{"formula": "portlandite CaH2O2", "case": "+4.5% biaxial strain in the (0001) plane", "xc": "GW (G0W0 from PBE)", "calculated band gap [eV]": 6.4}
{"formula": "trigonal Zr2Si3C3Sn2", "sg": "P3m1, No. 156", "xc": "PW91", "density of states within about 0.2 eV of the Fermi level [states/eV per atom]": 0.528}